Formula, Space group, Theory, ΔH_f [eV per atom]
monoclinic ZrNF, P21/c, DFT-HSE06, -2.71
cubic K2RuTaO6, Fm-3m, DFT-r2SCAN, -2.16
trigonal RbBiW2O8, P-3m1, DFT-HSE06, -1.98
KAsSe2, Cc, DFT-r2SCAN, -0.70
monoclinic Li3InCl6, -, DFT-r2SCAN, -1.78
Fe3NiZnB4, Imm2, DFT-r2SCAN, -0.20
orthorhombic NbNiOs2, Cmcm, DFT-r2SCAN, -0.20
trigonal SbTeCl, P3m1, r²SCAN+rVV10, -0.56
Mn3Co2NiP3, Amm2, DFT-PBE, -0.59
Rb2Pb2S3, C2/c, r²SCAN+rVV10, -0.95
tetragonal EuBiO2Br2, P4mm, r²SCAN+rVV10, -2.02
orthorhombic LiTi2Cl6, Fdd2, DFT-PBE, -1.63